Calculated properties

Crystal  Case  Method  Remark  Equivalent sphere diameter above which it is more stable than the rutile (P42/mnm) phase (at that phase's density) [nm]
Wulff-shaped particle of brookite (Pbca) TiO2  Δμ$_{H2O}$ = -1.0 eV (vs. the gas-phase H2O molecule, 0 K), using only bulk and surface energies  r2SCAN on r2SCAN+rVV10 geometries  the same calculation in r2SCAN+rVV10 missed its lab check; probably wrong, as the bulk phases come out in the wrong order  3.4